Crystal & Symmetry & Functional & Result \\
\hline
LiHS & Ama2 & GW (G0W0 from PBE) & calculated band-gap energy 5.77 eV \\
CrN$_{3}$TaW & P$\bar{6}$ & r2SCAN & density of electronic states g(E) within roughly 0.2 eV on either side of the Fermi level 0.344 states/eV per atom; spin polarisation of the electronic states near the Fermi level 71.76 %; maximum atom-resolved spin moment 2.460 μ_B \\